Simulation summary

Zn6Se5Te [Cm], neutral tellurium-on-selenium antisite defect (Te_Se) (site 4 of 5), 36-atom cell, from the pure elements by r²SCAN => formation enthalpy 0.6 eV